Task: estimate the DFT-r2SCAN result for an O atom (bonded to 2 In and 1 Ga at 1.84 to 2.19 Å) in amorphous In-Ga oxide (In:Ga = 2:1) (defect-free, quenched sample 1) (remark: such values missed their lab check; a learned potential made the glass).
Answer: ¹⁷O quadrupole coupling constant (C_Q) 5.31 MHz and asymmetry parameter η of the electric field gradient tensor 0.53

Q: What does r²SCAN + T-matrix and Boltzmann transport give for the point defect Li_In in GaInO4Zn in R3m (modeled as ordered, 1 x 10^20 defects per cm^3 of charge -2, ignoring phonon scattering by free carriers, mean over all directions) (remark: this method missed its lab check on dopants that give free carriers; the defect's scattering is probably a little low; the real, disordered material conducts heat much less well; rough, as an atom is too loosely held to be harmonic)?
A: The κ_ph at 300 K for a 20 nm phonon-boundary scattering length is 4.83 W m⁻¹ K⁻¹, the κ_ph at 300 K for a 100 nm phonon-boundary scattering length is 8.08 W m⁻¹ K⁻¹ and the κ_ph at 300 K for a 1000 nm phonon-boundary scattering length is 13.4 W m⁻¹ K⁻¹.

Q: What does r²SCAN+rVV10 give for an unsupported (100) nanosheet comprising 6 cationic layers of antipolar Pbca-Hf0.5Zr0.5O2 (Miller indices referred to a 10.0 × 5.2 × 5.1 Å cell, alternating Hf and Zr planes, 2×1 supercell, clean surfaces) (remark: the same calculation in HSE06 missed its lab check; the k-mesh can miss a band edge)?
A: The average bulk-referenced IP of the two surfaces is 8.51 eV.

Q: What does DFT-r2SCAN give for Mg interstitial in a-LaAlO3 (charge state +2, E_F at midgap, averaged over the lowest-energy site of each cell) (remark: not checked against measurements; a learned potential made the glass)?
A: The incorporation energy with respect to bulk Mg is -2.73 eV and the solution energy relative to a free Mg atom is -4.43 eV.

Q: What does RPBE//rev-vdW-DF2 give for Cu(acac)2 adsorbed on Al-terminated θ-CuAl2(001) precovered with 15.9 Al per nm² (1.83 nm² cell, acac: acetylacetonate) (remark: the same calculation in rev-vdW-DF2 missed its lab check on clean surfaces; a bond is so stretched that an adsorbate may be little more than its pieces; an adsorbed state may be short-lived; it may split as it lands)?
A: The adsorption energy E_ads (negative = bound) is -2.57 eV and the change in adsorbate binding energy from the clean surface (positive = weakened, negative = strengthened) is -0.51 eV.

Q: What does r²SCAN molecular dynamics give for the recoil ejection of SiCl from the surface of initially bare Si(100), with buckled dimers (p(2×2)), then modified (added HCl: 0.8 per nm²) (kick along the outward normal to the group SiCl as a whole, which has 3 Si-Si bonds to the surface and whose Si lies 1.94 Å below the highest atom, 1.18 nm² cell at 0 K, one trajectory after a recoil of 9.184 eV)?
A: The backward pull on the SiCl unit 9.86 fs into the trajectory is 3.37 eV/Å, the backward pull on the SiCl unit 20.52 fs into the trajectory is 4.50 eV/Å, the backward pull on the SiCl unit 34.27 fs into the trajectory is 3.75 eV/Å, the backward pull on the SiCl unit 49.62 fs into the trajectory is 2.24 eV/Å, the backward pull on the SiCl unit 69.42 fs into the trajectory is 1.81 eV/Å and the backward pull on the SiCl unit 93.62 fs into the trajectory is 1.20 eV/Å.

Q: What does transition-state theory on r²SCAN+rVV10 give for the reaction PH2* → PH* + H* (decomposition of an adsorbed fragment; the group's H moves to a surface Ge atom that is bonded to its site, and its P atom bonds to a surface Ge atom that is bonded to its site) at neighbouring atoms of two dimers in one row (Ge-PH2 and Ge-H) on Ge(001)-(2×1), bare except at the reaction site (lateral cell area of 2.56 nm²) (remark: this method missed its lab check on barriers)?
A: The log10 of k in 1/s for the activated step at a temperature of 300 °C is 5.5, the log10 of k in 1/s for the activated step at a temperature of 400 °C is 6.6 and the log10 of k in 1/s for the activated step at a temperature of 500 °C is 7.3.

Task: estimate the DD-PBE0 on HSE06 geometries result for a nearest-neighbor C_O–C_Si pair in quartz (O2Si) in P3221 (charge -1, spin 1/2, about C1 symmetry, nucleus: O with 1 C at 1.42 Å and 1 Si at 1.61 Å, 2.41 Å from the atom with the most spin) (remark: this charge is never the stable one).
Answer: isotropic part of the ¹⁷O hyperfine tensor -25.6 MHz, uniaxial hyperfine constant b of the oxygen-17 nucleus (A∥ = a + 2b) -2.67 MHz, electric quadrupole interaction constant eQV_zz/h of O-17 -10.1 MHz and N↑ − N↓ in the atom's Voronoi cell 0.017 electrons

Q: What does DFT-r2SCAN give for CuMg4Y in Cmmm (DFT-r2SCAN optimised structure, c_0 < a_0 < b_0)?
A: The average Fermi velocity is 5.30 ×10⁵ m/s.

Q: What does harmonic transition-state theory on RPBE//rev-vdW-DF2 give for the reaction CH3N* → CH3* + N* on Hf/N-terminated HfN(100) (remark: the program warned about an electronic state)?
A: The log10 k_fwd (s⁻¹) at 200 °C is -13.2, the log10 k_fwd (s⁻¹) at 300 °C is -8.8, the log10 k_fwd (s⁻¹) at 400 °C is -5.7 and the log10 of the reverse rate constant in s⁻¹ at 300 °C, per site at unit coverages is -4.0.

Q: What does DFT-r2SCAN give for an In atom (bonded to 5 O; 3.94 Å from the defect) at interstitial H (charge -1; as H on metal; nearest metals In at 1.8 Å, In at 2.0 Å, In at 2.5 Å, In at 3.3 Å and In at 3.7 Å) in amorphous In2O3 (remark: such values missed their lab check, which had only other elements; a learned potential made the glass; usually not the lowest form at this charge; the sign means little, as η is near 1)?
A: The nuclear quadrupole interaction constant C_Q(¹¹⁵In) is 172 MHz and the asymmetry parameter η of the electric field gradient tensor is 0.99.

Q: What does HSE06 ΔSCF on r²SCAN geometries give for amorphous In-Ga-Zn-O (In:Ga:Zn = 10:1:1) (quenched structure 4, no defects) (remark: such values missed their lab check; a learned potential made the glass)?
A: The change in the site-averaged binding-energy spacing ΔE_B(O 1s − In 3d) on going from crystalline In2O3 to the sample is -0.18 eV, the average O 1s − Ga 2p core-level binding energy difference minus that of crystalline β-Ga2O3 is -0.39 eV and the change in the site-averaged binding-energy spacing ΔE_B(O 1s − Zn 2p) on going from crystalline ZnO to the sample is -0.55 eV.